{"formula": "CaMgGe2Si2", "sg": "R3m", "case": "(11-20) surface, 5.8 Å film", "xc": "DFT-r2SCAN", "density of states within about 0.2 eV of the Fermi level [states/eV per atom]": 0.507}
{"formula": "(0 1 0)-oriented orthorhombic WMo surface", "sg": "Cmmm", "case": "8.9 Å thin film", "xc": "revPBE", "density of states within about 0.2 eV of the Fermi level [states/eV per atom]": 0.771}
{"formula": "(1 1 0)-oriented B2 GaCo surface", "case": "8.2 Å thin film", "xc": "LDA (VWN)", "density of states within about 0.2 eV of the Fermi level [states/eV per atom]": 0.816}
{"formula": "(0 1 0)-oriented monoclinic Au3Ag surface", "sg": "C2/m", "case": "5.7 Å thin film", "xc": "PW91", "density of states within about 0.2 eV of the Fermi level [states/eV per atom]": 0.358}
{"formula": "(0 1 0)-oriented orthorhombic NiCuAl surface", "sg": "Imm2", "case": "6.6 Å thin film", "xc": "DFT-r2SCAN", "density of states within about 0.2 eV of the Fermi level [states/eV per atom]": 0.518}
{"formula": "W2MoGe2Si4", "sg": "Imm2", "case": "(010) surface, 14.7 Å film", "xc": "DFT-r2SCAN", "density of states within about 0.2 eV of the Fermi level [states/eV per atom]": 0.469}
{"formula": "HfNb2Zr3C3N3", "sg": "P31m", "case": "(10-10) surface, 14.3 Å film", "xc": "DFT-PBE", "density of states within about 0.2 eV of the Fermi level [states/eV per atom]": 0.388}
{"formula": "(1 1 1)-oriented cubic Ni3In surface", "sg": "Pm-3m", "case": "4.3 Å thin film", "xc": "RPBE", "density of states within about 0.2 eV of the Fermi level [states/eV per atom]": 1.314, "spin polarisation near the Fermi level [%]": -66.70, "largest spin moment on one atom [μB]": 0.440}
{"formula": "(1 1 0)-oriented tetragonal RuIr surface", "sg": "P4/mmm", "case": "5.7 Å thin film", "xc": "DFT-PBE", "density of states within about 0.2 eV of the Fermi level [states/eV per atom]": 1.423}
{"formula": "trigonal Cu3Bi2", "sg": "P-3m1", "case": "two-dimensional structure, 3-layer", "xc": "PBE+D3", "remark": "doubtful", "density of states within about 0.2 eV of the Fermi level [states/eV per atom]": 0.412}
{"formula": "HfZr2N3", "sg": "I4/mmm", "case": "(110) surface, 9.2 Å film", "xc": "rev-vdW-DF2", "density of states within about 0.2 eV of the Fermi level [states/eV per atom]": 0.387}
{"formula": "MnP-type PdSi", "sg": "Pnma", "case": "(100) surface, 13.9 Å film", "xc": "DFT-PBEsol", "density of states within about 0.2 eV of the Fermi level [states/eV per atom]": 0.376}
{"formula": "monoclinic TaWMoS6", "sg": "Cm", "case": "two-dimensional structure, 1L", "xc": "DFT (LDA)", "density of states within about 0.2 eV of the Fermi level [states/eV per atom]": 0.351}
{"formula": "WRuO4", "case": "thin (010)-oriented layer, film thickness ca. 14 Å, Miller indices {110} referred to the underlying tetragonal lattice", "xc": "DFT-PBEsol", "density of states within about 0.2 eV of the Fermi level [states/eV per atom]": 0.426}
{"formula": "(1 1 0)-oriented cubic Mo surface", "sg": "Im-3m", "case": "11.1 Å thin film", "xc": "r2SCAN+D3(BJ)-ATM", "density of states within about 0.2 eV of the Fermi level [states/eV per atom]": 0.721}
{"formula": "VO2(R)", "case": "(1 0 0) slab, 9.2 Å thin film", "xc": "DFT-PBE", "density of states within about 0.2 eV of the Fermi level [states/eV per atom]": 0.406, "spin polarisation near the Fermi level [%]": 97.94, "largest spin moment on one atom [μB]": 1.376}
{"formula": "(0 0 1)-oriented Pt2Mo-type VNi2 surface", "case": "11.3 Å thin film", "xc": "revPBE", "density of states within about 0.2 eV of the Fermi level [states/eV per atom]": 1.210}
{"formula": "(1 0 1)-oriented tetragonal TiSb2 surface", "sg": "I4/mcm", "case": "6.5 Å thin film", "xc": "DFT-PBEsol", "density of states within about 0.2 eV of the Fermi level [states/eV per atom]": 0.632}
{"formula": "trigonal SnGe", "sg": "P3m1", "xc": "DFT-PBEsol", "density of states within about 0.2 eV of the Fermi level [states/eV per atom]": 0.132}
{"formula": "hexagonal TiPdGe", "sg": "P-62m", "xc": "optB88-vdW", "density of states within about 0.2 eV of the Fermi level [states/eV per atom]": 0.484}
{"formula": "trigonal Ga3NAs2", "sg": "P3m1", "xc": "DFT-PBE", "density of states within about 0.2 eV of the Fermi level [states/eV per atom]": 0.090}
{"formula": "(1 0 1)-oriented tetragonal PdPb2 surface", "sg": "I4/mcm", "case": "6.8 Å thin film", "xc": "r2SCAN+SOC", "remark": "doubtful", "density of states within about 0.2 eV of the Fermi level [states/eV per atom]": 0.636}
{"formula": "monoclinic TaWSe4", "sg": "C2/m", "case": "two-dimensional structure, 2-layer", "xc": "r2SCAN+D3(BJ)-ATM", "density of states within about 0.2 eV of the Fermi level [states/eV per atom]": 0.495}
{"formula": "(1 0 0)-oriented orthorhombic NiGe surface", "case": "8.1 Å thin film", "xc": "DFT-PBE", "density of states within about 0.2 eV of the Fermi level [states/eV per atom]": 0.569}